{"formula": "SrNi4Ga2", "sg": "I4/mcm", "xc": "r2SCAN", "colour CIELAB (L*)": 77, "colour CIELAB (a*)": 1, "colour CIELAB (b*)": 7, "colour CIELAB (C*)": 7}
{"formula": "Zr3Rh2Si4", "sg": "C2/m", "xc": "r2SCAN", "colour CIELAB (L*)": 77, "colour CIELAB (a*)": 1, "colour CIELAB (b*)": 4, "colour CIELAB (C*)": 4}